Calculated properties

- ordered AlAs0.25P0.75 (I-42m, #121): HSEsol calculated band gap E_g 1.97 eV
- LiAg2VO4 (C2/c): DFT-HSE06 calculated band gap E_g 2.50 eV
- VMnO4 (P2_1/c, #14): r2SCAN+rVV10 calculated band gap E_g 0.00 eV
- BaSrFe2O5 (Immm): DFT-HSE06 calculated band gap E_g 1.84 eV